DFT results

According to r2SCAN+rVV10, MoNbAlO7 (space group #18) has a volume of 11.4 Å³ per atom.
At the r2SCAN level, FeNb2B2 (space group #127) shows a volume of 11.4 Å³ per atom.
At the r2SCAN+rVV10 level, TiCo3S5 (space group #164) shows a volume of 14.9 Å³ per atom.
At the r2SCAN level, AlAg2Sr (space group #62) shows a volume of 23.0 Å³ per atom.
According to r2SCAN+rVV10, PtNiS2 (space group #6) has a volume of 15.7 Å³ per atom.
According to r2SCAN+rVV10, Co5SiP2 (space group #119) has a volume of 12.4 Å³ per atom.
At the HSE06 level, Fe2ZnS4 (space group #40) shows a volume of 21.5 Å³ per atom.
According to r2SCAN+rVV10, CuNiCoSnS4 (space group I-4) has a volume of 18.9 Å³ per atom.
At the r2SCAN level, NbCuO4 (space group #140) shows a volume of 9.6 Å³ per atom.
At the vdW-DF-cx level, ordered TlSbTe0.5Se0.5S (space group #2) shows a volume of 28.9 Å³ per atom.
At the r2SCAN+rVV10 level, Y2Zn2Se5 (space group I-4m2) shows a volume of 25.8 Å³ per atom.
At the r2SCAN+rVV10 level, ordered Mg0.5Cd0.5S (space group #10) shows a volume of 24.5 Å³ per atom.
At the r2SCAN level, AgZn2P2O8 (space group #108) shows a volume of 14.6 Å³ per atom.
According to r2SCAN, Cu3V5Nb2 (space group #164) has a volume of 14.0 Å³ per atom.
At the r2SCAN level, ordered Rb0.75K0.25AlF4 (space group #81) shows a volume of 16.6 Å³ per atom.
According to revTPSS, Ru3B4 (space group #194) has a volume of 9.4 Å³ per atom.
According to r2SCAN+U, Ti3SiO6 (space group #29) has a volume of 10.6 Å³ per atom.
At the r2SCAN+U level, Ti2Li2K3F11 (space group #99) shows a volume of 12.8 Å³ per atom.
At the r2SCAN level, TiGa5O4 (space group #2) shows a volume of 13.3 Å³ per atom.
According to r2SCAN+U, CrFeCuO3 (space group #63) has a volume of 9.9 Å³ per atom.
According to r2SCAN+rVV10, CoMo2As3 (space group #194) has a volume of 15.2 Å³ per atom.
According to r2SCAN+rVV10, Zn3HfS5 (space group Pmn21) has a volume of 20.1 Å³ per atom.
At the r2SCAN level, Bi4HgAu5Cs5 (space group #12) shows a volume of 41.8 Å³ per atom.
At the r2SCAN+rVV10 level, IrPdZn2S5 (space group #1) shows a volume of 18.1 Å³ per atom.
According to r2SCAN, CsAgNO3F (space group #187) has a volume of 17.7 Å³ per atom.
At the r2SCAN level, MnTiH (space group #129) shows a volume of 10.7 Å³ per atom.
At the r2SCAN level, Ru3Ta (space group #221) shows a volume of 14.5 Å³ per atom.
According to r2SCAN+rVV10, AlFe2Sb (space group #166) has a volume of 16.9 Å³ per atom.
According to r2SCAN, Ni24Mn3Ge5 (space group #221) has a volume of 11.1 Å³ per atom.
According to r2SCAN, Zn2Ag2SiO5 (space group #14) has a volume of 12.8 Å³ per atom.
According to r2SCAN, Hf3GaN5 (space group #12) has a volume of 12.7 Å³ per atom.
At the r2SCAN level, Ba3CS (space group #62) shows a volume of 32.3 Å³ per atom.